First-principles data

At the r²SCAN+rVV10 level, PtSeO3 (space group C2/m) shows a lowest Γ-point optical vibrational wavenumber of 83 1/cm and a highest optical phonon frequency for q → 0 including the nonanalytic term of 815 1/cm.
According to r²SCAN+rVV10, Li₂Br₃(ClO₄) (space group #3) has a lowest Γ-point optical vibrational wavenumber of 26 1/cm and a highest optical phonon frequency for q → 0 including the nonanalytic term of 1193 1/cm.
At the r²SCAN+rVV10 level, NbSe₂Cl₂ (space group #2) shows a lowest Γ-point optical vibrational wavenumber of 72 1/cm and a highest optical phonon frequency for q → 0 including the nonanalytic term of 355 1/cm.
According to r²SCAN+rVV10, Ba2H3I (space group P-3m1) has a lowest Γ-point optical vibrational wavenumber of 70 1/cm, a highest optical phonon frequency for q → 0 including the nonanalytic term of 972 1/cm and an average frequency ω_avg of the polar lattice vibrations of 151 1/cm.
At the r²SCAN+rVV10 level, BaCuScTe3 (space group Cmcm) shows a lowest Γ-point optical vibrational wavenumber of 45 1/cm and a highest optical phonon frequency for q → 0 including the nonanalytic term of 229 1/cm.
According to r²SCAN+rVV10, BiAlB2S6 (space group P1) has a lowest Γ-point optical vibrational wavenumber of 60 1/cm and a highest optical phonon frequency for q → 0 including the nonanalytic term of 1007 1/cm.
According to r²SCAN+rVV10, LuIn₄P₅S₂₀ (space group #5) has a lowest Γ-point optical vibrational wavenumber of 52 1/cm, a highest optical phonon frequency for q → 0 including the nonanalytic term of 599 1/cm and an average frequency ω_avg of the polar lattice vibrations of 112 1/cm.
At the r²SCAN+rVV10 level, CsBiSnSe₃ (space group #156) shows a lowest Γ-point optical vibrational wavenumber of 39 1/cm and a highest optical phonon frequency for q → 0 including the nonanalytic term of 178 1/cm.